| crystal | space group | case | functional | remark | result |
|---|---|---|---|---|---|
| orthorhombic Ba₂VN₃ | Cmce | S dopant on a N site, 8f site, fractional coordinates 0, 0.1, 0.37 | DD-RSH-CAM | further charges may be stable | transition level below conduction band (+1/0) 1.07 eV |
| gamma-Y₂Si₂O₇ | - | Cr dopant on an Y site | r2SCAN with HSE06 band edges | - | transition level below conduction band (-1/-2) 0.16 eV |
| hexagonal Ba₃Ir(CN)₃ | P6₃/m | O dopant on a N site | r2SCAN with HSE06 band edges | further charges may be stable | transition level below conduction band (+1/-1) 0.23 eV |
| cubic Y₃ScO₆ | Ia-3 | Sc on the Y site | r2SCAN with HSE06 band edges | - | transition level below conduction band (0/-1) 0.28 eV |
| triclinic BiNbO₄ | - | F dopant on an O site, Wyckoff site 2i, x = 0.46, y = 0.17, z = 0.86 | r2SCAN with HSE06 band edges | further charges may be stable | transition level below conduction band (+1/0) 0.43 eV |
| triclinic BiZn₂VO₆ | P-1 | vanadium on the Zn site, Wyckoff site 2i, x = 0.28, y = 0.39, z = 0.67 | r2SCAN with HSE06 band edges | - | transition level below conduction band (0/-1) 0.61 eV |
| SrNb2O6 | P21/c | F on O's site, site 4e at 0.25 0.14 0.37 | r2SCAN with HSE06 band edges | further charges may be stable | transition level below conduction band (+1/0) 0.33 eV |
| tetragonal Sr₄As₂O | I4/mmm | Fe dopant on a Sr site, direct coordinates 0 0.5 0, Wyckoff symbol 4c | r2SCAN+rVV10 with HSE06 band edges | - | transition level below conduction band (0/-1) 0.11 eV |
| trigonal Bi₂Mg₄O₉ | P-3c1 | Bi on the Mg site, 4d (1/3, 2/3, z) with z = 0.02 | r2SCAN with HSE06 band edges | further charges may be stable | transition level below conduction band (+3/+2) 1.13 eV |
| monoclinic TiSn₉O₂₀ | C2/m | Nb dopant on a Ti site | r2SCAN with HSE06 band edges | further charges may be stable; Its formation energy is below zero at every Fermi level, so either the crystal takes up this defect in bulk, or a competing phase that would limit it isn't listed | transition level below conduction band (+1/0) 0.45 eV |
| LaTa3O9 | Pnma | Ta on La's site | r2SCAN with HSE06 band edges | further charges may be stable | transition level below conduction band (+1/-4) 0.19 eV |
| ilmenite LiNbO₃ | - | O monovacancy | r2SCAN with HSE06 band edges | further charges may be stable | transition level below conduction band (+2/+1) 1.42 eV; transition level below conduction band (+1/0) 1.34 eV |
| C9H6CrO3 | P21/m | F on O's site, site 4f at 0.43 0.06 0.28 | r2SCAN+rVV10 with HSE06 band edges | - | transition level below conduction band (0/-1) 0.66 eV |
| orthorhombic perovskite SrHfO₃ | Pnma | Hf on the Sr site | r2SCAN with HSE06 band edges | - | transition level below conduction band (+2/+1) 0.60 eV |
| cubic ordered In₀.₂₅Al₀.₇₅Sb | P-43m | Sb on the In site | DD-RSH-CAM | further charges may be stable | transition level below conduction band (+1/0) 0.59 eV |
| baddeleyite (ZrO₂) | - | complex formed by an O monovacancy and a Ta dopant on a Zr site | hybrid DFT (HSE06) | - | transition level below conduction band (0/-1) 0.39 eV; transition level below conduction band (-1/-3) 0.08 eV |
| monoclinic SrMgP₃O₂N₅ | P2₁/c | Mn dopant on a Mg site | r2SCAN with HSE06 band edges | - | transition level below conduction band (-1/-3) 0.28 eV |
| monoclinic PdSeO₃ | P2₁/m | Pd interstitial | r2SCAN+rVV10 with HSE06 band edges | - | transition level below conduction band (0/-1) 0.33 eV; transition level above valence band (-1/-2) 2.78 eV; transition level below conduction band (-1/-2) 0.06 eV |
| tetragonal BiOCl | - | vanadium dopant on a Bi site | DD-RSH-CAM | further charges may be stable | transition level below conduction band (0/-1) 0.77 eV |
| monoclinic LiAuF₄ | C2/c | F monovacancy, 8f site, fractional coordinates 0.13, 0.34, 0.18 | hybrid DFT (HSE06) | - | transition level below conduction band (0/-1) 0.31 eV |
| monoclinic LaSbO₄ | P2₁/c | W dopant on a Sb site | DD-RSH-CAM | - | transition level below conduction band (+1/0) 1.75 eV; transition level below conduction band (0/-1) 0.75 eV |
| monoclinic InSbS | C2/m | interstitial H | DD-RSH-CAM | - | transition level below conduction band (+1/-1) 0.52 eV |
| monoclinic Ag₂PO₃F | C2/c | Cl dopant on an O site, 8f site, fractional coordinates 0.15, 0.15, 0.11 | r2SCAN with HSE06 band edges | - | transition level below conduction band (+1/-1) 0.57 eV |
| tetragonal BaO2 | I4/mmm | C on O's site | r2SCAN with HSE06 band edges | - | transition level below conduction band (0/-1) 0.08 eV |